First-principles data

a single Cu adatom on Cu(100) with a quarter monolayer of Cl by RPBE (remark: not checked against measurements; the added element's arrangement is assumed) -> lowest hopping diffusion barrier 0.350 eV